| formula | symmetry | system | functional | net spin on all the Al atoms [electrons] | net spin on all the O atoms [electrons] |
|---|---|---|---|---|---|
| alpha-aluminum oxide | R-3c, No. 167 | V$_\text{Al}$ defect, charge -2, spin 1/2, about C1 symmetry | DD-PBE0 on HSE06 geometries | -0.02 | 1.02 |